Computed values

yttrium indium bismuth oxide Y6InBiO2 (space group Fm-3m) | PET-OMAD-S (machine-learned potential) (remark: without LO-TO splitting) | top zone-centre optical mode: 417 cm⁻¹
intermetallic BaY (space group Cmmm) | HSE06 (remark: without LO-TO splitting) | top zone-centre optical mode: 94 cm⁻¹
lead tin sulfide Pb6SnS7 (space group R-3m) | r2SCAN (remark: without LO-TO splitting) | top zone-centre optical mode: 237 cm⁻¹
intermetallic AgAlSn (space group F-43m) | HSE06 (remark: without LO-TO splitting) | top zone-centre optical mode: 167 cm⁻¹
strontium magnesium phosphide SrMg5P4 (space group P-3m1) | optB88-vdW (remark: without LO-TO splitting) | top zone-centre optical mode: 350 cm⁻¹
MgCN2 (space group P63/mmc) | r2SCAN (remark: without LO-TO splitting) | top zone-centre optical mode: 2287 cm⁻¹
half-Heusler LiAlGe | PBEsol (remark: without LO-TO splitting) | top zone-centre optical mode: 338 cm⁻¹
TaMo2S2Se4 (space group P3m1) | r²SCAN+rVV10 (remark: without LO-TO splitting) | top zone-centre optical mode: 379 cm⁻¹